DFT results

Q: What does r2SCAN+rVV10 give for a short-circuited Cu(001)/Hf0.5Zr0.5O2(001)/Cu(001) capacitor with the film in the ferroelectric Pca2_1 phase (8 cation layers, ordered alloy, fcc Cu strained to match the film, abrupt interfaces, single domain, polarization referenced to cubic fluorite, layers numbered along the polarization direction) (remark: not checked against measurements)?
A: The out-of-plane component of the cation–anion relative polar displacement for cation layer 2 is 0.30 angstrom, the out-of-plane component of the cation–anion relative polar displacement for cation layer 3 is 0.31 angstrom, the out-of-plane component of the cation–anion relative polar displacement for cation layer 4 is 0.31 angstrom, the out-of-plane component of the cation–anion relative polar displacement for cation layer 5 is 0.31 angstrom, the out-of-plane component of the cation–anion relative polar displacement for cation layer 6 is 0.32 angstrom and the out-of-plane component of the cation–anion relative polar displacement for cation layer 7 is 0.33 angstrom.

Task: estimate the r2SCAN+rVV10 result for a ferroelectric o-phase (Pca21) Hf0.5Zr0.5O2 (001) layer between two grounded W (110) contacts (8 cation planes thick, ordered alloy, bcc W strained to fit the film, abrupt single-domain model, polarization counted from cubic fluorite, with 1/2 O added and 1/2 H added for each outermost cation at its top interface, polarized toward the top interface, planes counted from the interface that the polarization points away from) (remark: not checked against measurements).
Answer: out-of-plane component of the cation–anion relative polar displacement for cation layer 2 0.28 angstrom, out-of-plane component of the cation–anion relative polar displacement for cation layer 3 0.29 angstrom, out-of-plane component of the cation–anion relative polar displacement for cation layer 4 0.29 angstrom, out-of-plane component of the cation–anion relative polar displacement for cation layer 5 0.30 angstrom, out-of-plane component of the cation–anion relative polar displacement for cation layer 6 0.29 angstrom and out-of-plane component of the cation–anion relative polar displacement for cation layer 7 0.30 angstrom